First-principles data

| crystal | space group | system | method | remark | energy relative to the P4/mmm (form 1) structure [meV/atom] |
|---|---|---|---|---|---|
| Sr2AgBi | Fm-3m | - | r²SCAN | - | -124.2 |
| strontium aluminum tantalate (Sr2AlTaO6) | P4/mmm | starting from P4/mmm structure 2 | SCAN | doubtful: it includes the strain energy of another functional's geometry | 8.74 |